First-principles data

Formula, System, Functional, Remark, "ΔE_onset (O K-edge XAS, relative to the same atom without the defect) [eV]", O K-edge XAS centroid shift vs. the same atom in the defect-free structure [eV]
non-crystalline In-Zn oxide of metal composition In:Zn = 2:1, "O atom (neighbours Zn at 1.91 Å (which has 5 O), Zn at 1.92 Å (4 O), In at 2.24 Å (4 O); 3.1 Å from the defect) at an O vacancy (charge 0; the missing O was bonded to 3 In; nearest metals In at 1.3 Å, In at 1.7 Å, In at 3.4 Å, Zn at 3.5 Å and In at 3.5 Å)", LAK with a full core hole on r2SCAN geometries, such values missed their lab check; a learned potential made the glass; the structure isn't a minimum in HSE06; it may ionize in a larger cell; includes a lasting rearrangement of the glass, -0.40, 0.00